Zn6S2Se3Te [P3m1], P substituting for Se (site 1 of 3), 1 in 9; DFT (r2SCAN); substitution energy 1.85 eV
Ge4TeSe3 [#160], antimony on the tellurium site (Sb_Te), substitution level 1/4; AM05 (remark: doubtful: it includes the strain energy of another functional's geometry); substitution energy 0.61 eV